Computed values

CNaO5Pu (P63/mmc, No. 194) by HSE06 -> largest atomic spin magnetic moment 3.253 μ_B